DFT results

compound, symmetry, system, theory, result
LaNb₂O₈Sc, "Cm, #8", -, DFT (PBEsol), average distance d_avg from Nb to the 6 nearest atoms 1.993 angstrom
HfN₄NbTaTi, "P2, #3", 2 + 2 superlattice, DFT (r2SCAN), average distance d_avg from Nb to the 6 nearest atoms 2.245 angstrom; average distance d_avg from Ta to the 6 nearest atoms 2.216 angstrom